Computed values

crystal & space group & functional & remark & result \\
\hline
SrSbO3 & R3 & DFT (PBEsol) & - & highest zone-center phonon frequency of the computed cell 650.7 cm^-1 \\
CuAu3InSb & R3m & PET-MAD-S 1.6 (machine-learned potential) & - & highest zone-center phonon frequency of the computed cell 218.3 cm^-1 \\
Sn3PbSe2Te2 & Fmm2 & DFT (PBEsol) & - & highest zone-center phonon frequency of the computed cell 115.2 cm^-1; enthalpy of mixing ΔH_mix from the Pmm2 end members Pb2SeTe and Sn2SeTe 6.373 meV atom⁻¹ \\
Ac4SiGeI4 & P2/m & PET-OMat-S+D3(BJ) (machine-learned potential) & - & highest zone-center phonon frequency of the computed cell 241.5 cm^-1; enthalpy of mixing ΔH_mix from the R-3m end members Ac2GeI2 and Ac2SiI2 -0.103 meV atom⁻¹ \\
K3NaOBr2 & I4mm & DFT (PBEsol) & - & highest zone-center phonon frequency of the computed cell 351.8 cm^-1 \\
MgCd5Ga2 & Amm2 & PET-OMat-S (machine-learned potential) & doubtful: it relaxed to a cell whose proportions differ from the given one's by over 8% & highest zone-center phonon frequency of the computed cell 166.3 cm^-1; enthalpy of mixing ΔH_mix from the Cmcm end members Mg3Ga and Cd3Ga -13.34 meV atom⁻¹ \\
Cs2AgBiI2Br4 & I4/mmm & PET-MAD-S 1.6 (machine-learned potential) & - & highest zone-center phonon frequency of the computed cell 159.2 cm^-1 \\
BaPb2Nb2O8 & R3m & MACE-MPA-0 (machine-learned potential) & - & highest zone-center phonon frequency of the computed cell 853.7 cm^-1 \\